Simulation summary

Task: estimate the transition-state theory on HSE06-D3(BJ)//r²SCAN+rVV10 result for the reaction Ge2H6(g) → Ge2H5* + H* (dissociative adsorption) at neighbouring atoms of two dimers in one row (bare Si and bare Si) on 2×1 reconstruction of the clean Si(001) surface (A = 2.36 nm² per surface cell) (remark: r2SCAN+rVV10 missed its lab check on barriers).
Answer: log10 of the rate of crossing the barrier in s⁻¹ (from the gas at 1 Torr, per free site, 600 °C) 4.4, log10 of the rate of crossing the barrier in s⁻¹ (from the gas at 1 Torr, per free site, 800 °C) 3.8, log10 of the rate of crossing the barrier in s⁻¹ (from the gas at 1 Torr, per free site, 1000 °C) 3.4, log10 of the rate constant of crossing the barrier in s⁻¹ (from the adsorbed state, 400 °C) 10.0, log10 of the rate constant of crossing the barrier in s⁻¹ (from the adsorbed state, 600 °C) 10.4 and log10 of the rate constant of crossing the barrier in s⁻¹ (from the adsorbed state, 800 °C) 10.7

Task: estimate the transition-state theory on r²SCAN+rVV10 result for the etch step (*O)2(*S)SiF + CH3F(g) → (*O)2SiF2 + *S(CH3) (CH3F breaking the Si-S back bond; S in place of one of the site's O neighbours) on OH-terminated SiO2(101) (α-cristobalite, single silanols, 4.9 OH nm⁻²) (simulation cell of 1.63 nm²) (remark: this method missed its lab check on barriers).
Answer: log10 of the rate of crossing the barrier in s⁻¹ (from the gas at 1 Torr, per free site, 25 °C) -22.2, log10 of the rate of crossing the barrier in s⁻¹ (from the gas at 1 Torr, per free site, 250 °C) -12.0, log10 of the rate of crossing the barrier in s⁻¹ (from the gas at 1 Torr, per free site, 600 °C) -6.3, log10 of the rate constant of crossing the barrier in s⁻¹ (from the adsorbed state, 25 °C) -18.9, log10 of the rate constant of crossing the barrier in s⁻¹ (from the adsorbed state, 250 °C) -6.2 and log10 of the rate constant of crossing the barrier in s⁻¹ (from the adsorbed state, 600 °C) 0.6